Simulation summary

RPBE on rescaled PBEsol geometries run on wolfram (W) [Im-3m, cubic], Al impurity on the (110) surface, unreconstructed, with the step along [1-11], on the vicinal (5 4 -1) surface with terraces 11.6 Å wide, one Al per 8.2 Å of step (remark: the same calculation in r2SCAN+rVV10 missed its lab check) finished: E_terrace − E_step (total energies at the most stable site of each kind, positive if the step is preferred) = 0.17 eV, change in step formation energy per unit length when Al moves from a terrace site to a step site = -20 meV/Å, log10 enrichment factor of the preferred step site over the preferred terrace site from dilute-limit Boltzmann statistics at 25 °C = 2.8, log10 enrichment factor of the preferred step site over the preferred terrace site from dilute-limit Boltzmann statistics at 200 °C = 1.8, log10 enrichment factor of the preferred step site over the preferred terrace site from dilute-limit Boltzmann statistics at 400 °C = 1.2
DFT (r2SCAN) run on InAl3P4 [P-43m], Au on In's site, an ordered alloy finished: QTAIM charge of the Au atom with the defect in the +1 charge state = -0.10 e, QTAIM charge of the Au atom with the defect in the -1 charge state = -0.18 e, QTAIM charge of the Au atom with the defect in the -2 charge state = -0.25 e
DFT (r2SCAN) run on ScAl [Pm-3m], free-standing 0.51 nm thick (100) film, 3 atomic layers, both faces Al-terminated, in a competing spin state with moments of up to 0.09 μB that sum to 0.09 μB finished: energy per 3-atom cell relative to the nonmagnetic state = -0.003 eV
RPBE ΔSCF on r2SCAN+rVV10 geometries run on Mo(110), with half a layer of O in threefold hollows (2×1), C atom (in C9H17N2Zr; bonded to H, 2 C and Zr; one of 5 alike) of reacted ZrCp(NMe2)3 (split into C9H17N2Zr (on Mo and O) and C2H6N (on Mo)), coverage 0.89 per nm² (remark: not checked against measurements; other products may be lower) finished: core-level C 1s binding-energy shift (relative to C bonded to H, 2 C and Zr in gaseous ZrCp(NMe2)3, after adding the adsorbate-free surface's work function) = 0.03 eV
harmonic transition-state theory on rev-vdW-DF2 run on the reaction SiHCl3* → SiHCl2* + Cl* on Ni/Si-terminated NiSi(111) precovered with 1.7 CH2CHCH2 per nm², 1.16 nm² cell (remark: this method missed its lab check on clean surfaces' barriers; the saddle is mainly another motion than the bond's breaking) finished: 200 °C forward rate constant, log10(k/s⁻¹) = 9.8, 300 °C forward rate constant, log10(k/s⁻¹) = 10.1, 400 °C forward rate constant, log10(k/s⁻¹) = 10.4, log10 of the reverse rate coefficient in s⁻¹ per surface site at 300 °C, for unit coverages of the reacting species = -2.8
B2GP-PLYP-D3(BJ)//ωB97X-D3(BJ) run on the gas-phase dissociative ionization e⁻ + WCl5(OSiMe3) → WCl5⁺ + OSiMe3 + 2 e⁻ (remark: not checked against measurements) finished: 0 K thermochemical threshold energy = 12.32 eV
r2SCAN+rVV10//rev-vdW-DF2 run on TiBr4* → TiBr3* + Br* on Si-terminated C54-TiSi2(111) with preadsorbed CH3 at 8.8 nm⁻², 1.36 nm² cell (remark: the same calculation in rev-vdW-DF2 missed its lab check on clean surfaces' barriers; the surface itself rearranges; the layer rearranges into a higher form than its reference, and a lower one may exist; may include a further rebuilding of the surface; it binds differently on the clean surface) finished: transition-state energy relative to that on the clean surface, both referenced to the gas phase = 1.52 eV
LAK on r2SCAN geometries run on amorphous Ga-Zn mixed oxide with a molar Ga-to-Zn ratio of 5:1, O atom (bonded to 3 Ga at 1.85 to 2.05 Å), defect-free, quenched sample 5 (remark: such values missed their lab check; a learned potential made the glass) finished: ¹⁷O quadrupolar coupling constant C_Q = 5.48 MHz
harmonic transition-state theory on RPBE//rev-vdW-DF2 run on the reaction Ru(cod)(CO)3* → Ru(CO)3* + cod* on Ru(0001) precovered with 7.5 CO per nm², 1.59 nm² cell, cod: 1,5-cyclooctadiene (remark: only an estimate, as no saddle converged; may be too fast, as any rise to the separated fragments isn't counted) finished: log10 of the reactive sticking coefficient at 300 °C, neglecting site blocking by the layer = -41.1
TASK run on O vacancy with added 2 F near the interface of SiO2 on Si0.75Ge0.25(001) strained to Si, 0.4 Å into the amorphous SiO2 from interface 1 (remark: one site in one model; one charge is only metastable; the same calculation in HSE06 missed its lab check) finished: +2/0 CTL relative to the Si0.75Ge0.25 VBM = -1.14 eV
ωB97X-D3(BJ) run on the transition state of the gas-phase protolysis Ru(OH)Cl3 + H2O → Ru(OH)2Cl2 + HCl, singlet path finished: length of the forming H–Cl bond = 1.58 angstrom, Mayer bond index for the forming H-Cl bond = 0.51
LDA on r2SCAN+rVV10 geometries run on a free-standing (101) film of 8 cation layers cut from polar orthorhombic (Pca21) ZrO2, polar axis c, with 3 × (O replaced by NH) on each face per 37 Å² cell (remark: not checked against measurements) finished: parent-crystal ΔE vs. bulk monoclinic (P21/c) = 40.1 meV per cation